First-principles data

compound & symmetry & system & method & result \\
\hline
orthorhombic Ga4 Ho3 & Immm & - & r2SCAN+rVV10 & E_f -0.76 eV/atom \\
rhombohedral Al3 Cu1 Nb2(02-21) surface & R-3m & - & r2SCAN+rVV10 & surface energy per unit area 2.48 J/m² \\
trigonal La2 Lu1 Se3 & P-3m1 & - & r²SCAN & compression modulus 77 GPa \\
tetragonal Mg1 S2 Zn1 & P-4m2 & - & r²SCAN & average volume per atom 21.1 A^3/atom \\
tetragonal Al2 Bi1 S4 & P4/nnc & - & r²SCAN & r2SCAN-calculated ε_inf 5.72 \\
rhombohedral As1 Bi2 Te1 & R-3m & - & r2SCAN+rVV10 & average volume per atom 29.7 A^3/atom \\
trigonal Ge1 Mg1 O6 Te1 & P-31c & - & r²SCAN & volumetric mass density 5.49 g cm⁻³; E_hull (compound itself excluded from the hull) -5 meV per atom; cohesive energy (E_coh) 4.55 eV/atom \\
orthorhombic Ni2 P4 Sr1(101) surface & Fddd & spin-unpolarized & r²SCAN & vacuum work function 4.12 eV \\